[r²SCAN+rVV10] SiMe2Cl2 adsorbed on bare W(110), coverage 0.88 per nm², intact (remark: at best metastable, as a reacted form is lower in r2SCAN+rVV10): closest bonding distance of adsorbate Cl to surface W = 2.73 Å, largest change in Si-Cl bond length on adsorption = 0.033 Å, largest change in Si-C bond length on adsorption = -0.011 Å